Computed values

monoclinic HfO2 (space group P21/c), C on O's site next to Si on Hf's site, on the O site with 4 Hf neighbours at a mean 2.20 Å, net spin 1 μB at charge -1 and 0 μB at charge -2
functional: HISS
remark: one charge is never the lowest (negative U); such values missed their lab check
spectral width of the emission at T = 0 K (e⁻ capture, initial q = -1): 0.53 eV